Computed values

Compound  Space group  Theory  Result
rhombohedral Na2MnCl6  R-3  r²SCAN+U+rVV10  effective density of states in the valence band at 300 K 3.1e+19 cm^-3; VB1–VB2 splitting in the spin channel of the VBM 0.10 eV; absolute VBM↑–VBM↓ separation 0.12 eV
orthorhombic Pb2CuNpS5  Cmc21  DFT (r2SCAN)  effective density of states in the valence band at 300 K 4e+19 cm^-3; VB1–VB2 splitting in the spin channel of the VBM 0.04 eV; absolute VBM↑–VBM↓ separation 0.02 eV
triclinic Mn3OF5  P-1  r²SCAN+U  effective density of states in the valence band at 300 K 1.7e+20 cm^-3; VB1–VB2 splitting in the spin channel of the VBM 0.12 eV; absolute VBM↑–VBM↓ separation 0.26 eV
triclinic AuSb2H4F16  P-1  r²SCAN+rVV10  effective density of states in the valence band at 300 K 9.1e+20 cm^-3; VB1–VB2 splitting in the spin channel of the VBM 0.79 eV; absolute VBM↑–VBM↓ separation 0.59 eV
rhombohedral MnSc3Se6  R-3  DFT (r2SCAN)  effective density of states in the valence band at 300 K 2.6e+20 cm^-3; VB1–VB2 splitting in the spin channel of the VBM 0.03 eV; absolute VBM↑–VBM↓ separation 0.25 eV
tetragonal Li2PuCl6  P42/mnm  DFT (r2SCAN)  effective density of states in the valence band at 300 K 2.8e+20 cm^-3; VB1–VB2 splitting in the spin channel of the VBM 0.00 eV; absolute VBM↑–VBM↓ separation 0.31 eV
monoclinic KEu(SeO3)2  C2/c  DFT (r2SCAN)  effective density of states in the valence band at 300 K 3.9e+20 cm^-3; VB1–VB2 splitting in the spin channel of the VBM 0.00 eV; absolute VBM↑–VBM↓ separation 0.05 eV
cubic Fr2NaGdCl6  Fm-3m  r²SCAN+rVV10  effective density of states in the valence band at 300 K 7.4e+20 cm^-3; VB1–VB2 splitting in the spin channel of the VBM 0.00 eV; absolute VBM↑–VBM↓ separation 0.00 eV
trigonal KScPuBr6  P-31c  r²SCAN+rVV10  effective density of states in the valence band at 300 K 1.4e+21 cm^-3; VB1–VB2 splitting in the spin channel of the VBM 0.00 eV
tetragonal Cs2CdCrBr6  I4/mmm  r²SCAN+U+rVV10  effective density of states in the valence band at 300 K 4.6e+19 cm^-3; VB1–VB2 splitting in the spin channel of the VBM 1.07 eV; absolute VBM↑–VBM↓ separation 1.43 eV
monoclinic Rb3Y2US6  C2/m  r²SCAN+rVV10  effective density of states in the valence band at 300 K 4.4e+20 cm^-3; VB1–VB2 splitting in the spin channel of the VBM 0.00 eV; absolute VBM↑–VBM↓ separation 2.62 eV
orthorhombic Ra2CrF6  Cmce  r²SCAN+U  effective density of states in the valence band at 300 K 5.9e+20 cm^-3; VB1–VB2 splitting in the spin channel of the VBM 0.13 eV